Computed values

We ran v2-sregTM on Na2ScCrSe4 (P2/m) (spins parallel) and found that its net spin moment is 0.37 μB per atom. When orthorhombic CaVO3 (Pnma) is calculated with PBEsol, the net spin moment is 0.05 μB per atom. When CoFeTaTi (F-43m) is calculated with LDA, the net spin moment is 0.23 μB per atom. We ran GAM on GaNiMg2O6 (R3) (biaxially strained by +1% in the (0001) plane, cell otherwise fixed) and found that its net spin moment is 0.10 μB per atom. We ran PBEsol+U on NiErAs (F-43m) and found that its net spin moment is 1.00 μB per atom. When VMnCsCl6 (P312) is calculated with r²SCAN, the net spin moment is 0.78 μB per atom. We ran MVS on V3Mn4Si (R-3m) (+2% uniaxial strain along [1-100]) (remark: doubtful) and found that its net spin moment is 0.50 μB per atom. When Mg4Co (Ibam) is calculated with WC, the net spin moment is 0.19 μB per atom. We ran PBEsol on NiPdBa2Sb2 (P-6m2) (biaxially strained by +2.4% in the (0001) plane, cell otherwise fixed) and found that its net spin moment is 0.07 μB per atom. We ran PBEsol+U on NiWO4 (P2/c) (spins 90° spiral) and found that its net spin moment is 0.00 μB per atom. We ran HSE06 on BaCo6As2 (P4/mmm) and found that its net spin moment is 1.22 μB per atom. When ordered La2Fe2Al0.5Ga0.5 (C2) is calculated with HSEsol, the net spin moment is 0.97 μB per atom.